Calculated properties

With r2SCAN ΔSCF on r2SCAN+rVV10 geometries, we obtain for an O atom (in CH2O; bonded to C, and to Si of the surface; accepting an H bond from O) of reacted HCHO (turned into C2H5O (with CH3 from the slab, on Si)) on α-cristobalite SiO<sub>2</sub>(101) surface with 2.4 OSi(CH3)3 and 2.4 OH groups per nm² (surface concentration Γ = 0.61 nm⁻²) (remark: its lab check passed, but had no case like this; one of several forms of this termination; other products may be lower) an E<sub>B</sub>(O 1s) (adsorbate-free surface E<sub>vac</sub> = 0, calibrated to one experimental line) of 537.18 eV, an oxygen 1s core-electron binding energy shift (ΔCEBE) from the same level in the substrate of -0.09 eV, an O 1s BE shift from the substrate line (initial-state part only) of 0.11 eV and a final-state relaxation term in BE(O 1s) − BE(substrate O 1s) of -0.20 eV. With r2SCAN ΔSCF on r2SCAN+rVV10 geometries, we obtain for an O atom (bonded to C, and to Hf of the surface) of intact adsorbed HCOOH on OH-terminated m-HfO<sub>2</sub>(001) (7.6 bridging OH nm⁻²) (surface concentration Γ = 0.95 nm⁻²) (remark: its lab check passed, but had no case like this; at best metastable, as a reacted form is lower) an E<sub>B</sub>(O 1s) (adsorbate-free surface E<sub>vac</sub> = 0, calibrated to one experimental line) of 538.20 eV, an oxygen 1s core-electron binding energy shift (ΔCEBE) from the same level in the substrate of 2.90 eV, an O 1s BE shift from the substrate line (initial-state part only) of 1.46 eV and a final-state relaxation term in BE(O 1s) − BE(substrate O 1s) of 1.44 eV.